DFT results

Formula; System; Method; Remark; Result
near-interface oxygen vacancy in the Al2O3/Ga-terminated GaAs(001) stack; 1.3 Å into the amorphous Al2O3 from interface 2, the lower cation-terminated (001) face of GaAs against Al2O3, at a site bonded to 2 Al + 1 Ga; HISS; "one site in one model; shallow levels aren't counted; a lower structure may be missing"; "lowest-energy charge state with the Fermi level at the GaAs valence band edge 2 e; lowest-energy charge state with the Fermi level at the GaAs CBM 0.00 e"
amorphous InGaZnO4 of low density (5.24 g/cm³); "O atom (bonded to 1 In and 2 Zn; 3.86 Å from the defect) at an O vacancy with one H 2.3 Å away (charge +1; as H on metal; the missing O was bonded to 1 In, 1 Ga and 1 Zn; the metals nearest to the vacant site are In at 2.1 Å, Zn at 2.4 Å, Ga at 3.3 Å, In at 3.5 Å and Zn at 3.7 Å)"; DFT (r2SCAN); "not checked against measurements; a learned potential made the glass; includes a lasting rearrangement of the glass; without the cell's charged background, about 0.2 eV higher per unit of positive charge; with the core hole its sign may differ"; "ΔE_B(O 1s, initial state) with respect to the pristine-film O average -0.62 eV; O 1s BE shift (initial state only, same atom, defective minus pristine) -0.05 eV"
bond scission in SiHBr2* yielding SiBr2* + H* on hexagonal MoSi2(10-11) terminated by Si atoms; -; harmonic transition-state theory on r²SCAN+rVV10//rev-vdW-DF2; "the same calculation in rev-vdW-DF2 missed its lab check on barriers; the surface itself rearranges; a bond is so stretched that an adsorbate may be little more than its pieces; no saddle, as the path falls straight to the products"; "log10 of the forward rate constant in s⁻¹ at 200 °C 10.7; log10 of the forward rate constant in s⁻¹ at 300 °C 11.0; log10 of the forward rate constant in s⁻¹ at 400 °C 11.2"
non-crystalline In2O3; "O atom (neighbours In at 2.14 Å (which has 5 O), In at 2.15 Å (6 O), In at 2.21 Å (5 O), In at 2.38 Å (6 O); 2.42 Å from the defect) at an O vacancy (charge 0; the missing O was bonded to 4 In; nearest metals In at 2.0 Å, In at 2.2 Å, In at 2.5 Å, In at 2.5 Å and In at 3.4 Å), spectral broadening 1 eV, measured ZnO peak used as the energy calibration standard"; r²SCAN with half a core hole; "such values missed their lab check; a learned potential made the glass; it may ionize in a larger cell"; "oxygen K-edge photoabsorption onset (defined by σ reaching 0.25 Mb) 530.28 eV; O K-edge XAS intensity-weighted average energy (IWAE, 528–548 eV) 538.15 eV; location of the 1st of 3 maxima in the O K-edge absorption cross-section 533.4 eV; O K-edge absorption peak energy (2nd of 3 peaks) 535.5 eV; energy of the 3rd of 3 peaks in the O K-edge XAS spectrum 539.3 eV"
clean TiN(100) surface after addition of 8.4 F/nm²; recoil ejection of TiF from the surface, single trajectory, recoil energy 10.97 eV, whole TiF group kicked along the outward surface normal, 5 Ti–N bonds to the surface, group's Ti atom 1.77 Å below the topmost atom, 0.71 nm² cell, 0 K; r²SCAN molecular dynamics; -; "net rise of the TiF over the first 9.38 fs 0.52 angstrom; net rise of the TiF over the first 19.57 fs 1.05 angstrom; net rise of the TiF over the first 30.59 fs 1.56 angstrom; net rise of the TiF over the first 43.28 fs 2.08 angstrom; net rise of the TiF over the first 55.18 fs 2.52 angstrom; net rise of the TiF over the first 70.03 fs 3.04 angstrom"
periclase (MgO); Sn substituting for Mg, N↑ − N↓ equivalent to 0 μB at q = +2 and 1 μB at q = +1; HISS; "one charge is never the lowest (negative U); such values missed their lab check"; "reorganization energy in charge state +2, from the optimized geometry of charge state +1 1.85 eV; Huang–Rhys factor S for relaxation in charge state +2 from the geometry of charge state +1 22; effective harmonic phonon energy of the q = +2 potential energy curve in the +2/+1 configuration coordinate diagram 83 meV; reorganization energy in charge state +1, from the optimized geometry of charge state +2 1.69 eV; Huang–Rhys factor S for relaxation in charge state +1 from the geometry of charge state +2 21; effective harmonic phonon energy of the q = +1 potential energy curve in the +2/+1 configuration coordinate diagram 78 meV"
H adatom on Mo(321) precovered with 2.7 CH2CHCH2 per nm²; 1.11 nm² surface supercell; optB88-vdW//rev-vdW-DF2; the same calculation in rev-vdW-DF2 missed its lab check on clean surfaces; "formation energy E_f with respect to gaseous H2 -0.69 eV; change in adsorbate binding energy from the clean surface (positive = weakened, negative = strengthened) 0.07 eV"
reaction Rh(EtCp)(cod)* → Rh(cod)* + (EtCp)* on Rh(211) precovered with 7.3 CO per nm²; 1.78 nm² cell, cod: 1,5-cyclooctadiene; harmonic transition-state theory on RPBE//rev-vdW-DF2; may be too fast, as any rise to the separated fragments isn't counted; log10 of the reactive uptake coefficient at 300 °C, excluding site blocking by the layer -35.3
first transition state in the aqueous oxidation of the Si-Ge bond of SiH(GeH3)2-GeH3 (a cluster model of SiGe) by H2O2 with NH3; "3 further explicit waters, etchant at 1 mol/L, its parts already together, multistep oxidation; at this point: Si-O forms"; B3LYP-D4/C-PCM; -; "Si–Ge(leaving group) distance 2.391 angstrom; imaginary frequency magnitude 80 1/cm; interatomic distance r(Si-O) for the developing bond 2.239 angstrom; entering group–reaction centre–leaving group angle 86 °"
GaAlAs2 (P-4m2) with Si on 3.12% of the Al sites (3.4×10²⁰ cm⁻³); ordered alloy, periodic array of neutral dopants, at the undoped r2SCAN lattice, no spin-orbit coupling; TASK on r²SCAN geometries; "the same calculation in HSE06 missed its lab check; the sampled k-points may miss some valleys"; "m*_opt (undoped host + jellium, same electron concentration) 0.281 m₀; bare free-carrier plasmon energy of the impurity-free host with the same number of added electrons in jellium 1.30 eV"
amorphous Y2O3; one He atom, at one cell's lowest site, centred 2.25 Å from the nearest atom of the undisturbed glass, closest contact He to Y 2.32 Å, at rest; r²SCAN+rVV10; a learned potential made the glass; "guest harm. vib. freq. (highest, glass fixed) 500 1/cm; rigid-host harmonic frequency ω of guest mode 2 (in descending order of frequency) 280 1/cm; rigid-host harmonic frequency ω of guest mode 3 (in descending order of frequency) 200 1/cm"
diamond cubic Si; Ga on a lattice site adjacent to Au on a lattice site, N↑ − N↓ equivalent to 1 μB at q = -1 and 0 μB at q = -2; HISS; such values missed their lab check; "vertical optical transition energy for electron ionization at q = -2 0.27 eV; photon energy of vertical emission on hole capture at charge -2, if radiative 1.15 eV"
single O atom inserted into amorphous Ni60Nb40; mean of the supercells, without zero-point correction; RPBE on rescaled r²SCAN geometries; "not checked against measurements; an unconverged hop may be higher; for H in metallic glasses such barriers are mostly above the measured ones; a learned potential made the glass"; E_a per atom for permeation from triplet O2(g) -1.34 eV
bilayer of α-In2Se3-type In2Te3 (fourfold side up) on α-In2Se3-type In2Te3 (fourfold side down) in AbBcA CaBbC stacking; sites labeled bottom to top, uppercase for anions and lowercase for cations; HSE06 on r²SCAN+rVV10 geometries; "not checked against measurements; a layer's own planes slip at some shifts, so it may keep its form only by symmetry"; "VB maximum at 0.33 of the Γ-to-M segment (upper vacuum level set to zero) -4.885 eV; fraction of the VBM probability density in layer 1 from the bottom 50 %; fraction of the VBM probability density in layer 2 from the bottom 50 %; CB edge position (M point) vs. top vacuum level -3.811 eV; CBM weight on layer 1 from the bottom 50 %; CBM weight on layer 2 from the bottom 50 %"
Pca2₁ HfO2 with Ba on 3.12% and Nb on 6.25% of the cation sites; 0 GPa, one Hf29Nb2BaO64 quasirandom supercell, spatially uniform +P to −P switching, tetragonal pathway; DFT (PBEsol); "the same calculation in r2SCAN+rVV10 missed its lab check; real films switch at far lower fields"; "intrinsic coercive field from max. dE/dP along the path, forward switching 13.9 MV/cm; E_c,int from the path's maximum slope, backward direction 13.5 MV/cm"
glassy La2Si2O7; reaction Si-O + NH3 → Si-NH2 + H-O of one molecule with one Si-O bond, one site chosen for a low-lying TS, bond length 1.62 Å, attacked Si neighbors: 4 O, leaving O neighbors: 1 Si + 2 La, angles to the bond: 85°, 125°; transition-state theory on r²SCAN+rVV10; "not checked against measurements; a learned potential made the glass; other bonds change too; may be several orders of magnitude too high; the search is unsure in glasses with a metal; the highest of 3 saddles; includes the molecule's move from another atom, where it may react more easily; a higher saddle may lie on the way; no tunnelling or back reaction"; log10 of the reaction rate constant k in s⁻¹ at 25 °C, starting from the molecular precursor state beside the bond -12.5